| Compound | Theory | Remark | Reaction threshold energy from thermochemistry at 0 K [eV] |
|---|---|---|---|
| gas-phase dissociative electron attachment e⁻ + ReMe4 → ReMe3 + CH3⁻ | B2GP-PLYP-D3(BJ)//ωB97X-D3(BJ) | not checked against measurements | 2.76 |
| gas-phase dissociative electron attachment e⁻ + SnHEt2 → SnHEt + C2H5⁻ | B2GP-PLYP-D3(BJ)//ωB97X-D3(BJ) | not checked against measurements | 1.83 |
| the gas-phase dissociative electron attachment e⁻ + SiCl2(NMe2)2 → SiCl2(NMe2)⁻ + NMe2 | PBE0-D3(BJ)//ωB97X-D3(BJ) | not checked against measurements | 1.82 |
| ionizing collision of an electron with a free ZnClI molecule producing ZnI + Cl⁺ + 2e | B2GP-PLYP-D3(BJ)//ωB97X-D3(BJ) | not checked against measurements | 17.13 |